When the (110) surface of ZnAl [P4/mmm] (9.9 Å film) is calculated with SOGGA (remark: doubtful: it includes the strain energy of another functional's geometry), the specific surface energy is 1.21 J/m².
When the (110) surface plane of rock-salt ScSe (21.0 Å slab) is calculated with r²SCAN, the specific surface energy is 0.88 J/m².
When the (101) surface of K2MnCl4Br2 [I4/mmm] (11.3 Å film) is calculated with GGA-PBEsol, the specific surface energy is 0.07 J/m².
When the (100) surface plane of strontium copper rhodium antimonide SrCuRhSb₂ [P4/nmm, #129] (6.8 Å slab) is calculated with GGA-PBEsol, the specific surface energy is 0.87 J/m².
When the (010) surface of Sr4Cu2Al3 [C2/m] (8.0 Å film) is calculated with HSE (remark: doubtful: it includes the strain energy of another functional's geometry), the specific surface energy is 0.71 J/m².
We ran r²SCAN on the (100) surface plane of thallium nickel oxide TlNiO₃ [Pnma, #62] (8.0 Å slab) and found that its specific surface energy is 1.14 J/m².
When the (110) surface of HfFeIrGa [F-43m] (8.7 Å film) is calculated with GGA-PBEsol, the specific surface energy is 2.25 J/m².
We ran PET-OMAD-S (machine-learned potential) on the (112̄0) surface plane of hafnium titanium bismuth phosphide Hf₃TiBi₂P₂ [P3m1, #156] (5.6 Å slab) and found that its specific surface energy is 1.54 J/m².
We ran r²SCAN on the (100) surface plane of Y-Rh-Sn compound Y₂RhSn [P2₁/m, #11] (5.8 Å slab) and found that its specific surface energy is 1.08 J/m².
When the (0001) surface of Ti2VMo2 [R-3m] (9.0 Å film) is calculated with r²SCAN, the specific surface energy is 2.46 J/m².
We ran HSE on the (110) surface of Hf2VZn [P4/mmm] (20.8 Å film) (remark: doubtful: it includes the strain energy of another functional's geometry) and found that its specific surface energy is 0.09 J/m².
We ran PET-OMat-S (machine-learned potential) on the (100) surface plane of Rh-In compound Rh₈In [I4/mmm, #139] (8.1 Å slab) and found that its specific surface energy is 2.15 J/m².